First-principles data

| formula | space group | method | ΔE_f [eV/atom] |
|---|---|---|---|
| Ti6Ag3Au5 | #38 | MACE-MPA-0 (machine-learned potential) | -0.26 |
| Ni7PtAl4 | #6 | DFT (r2SCAN) | -0.55 |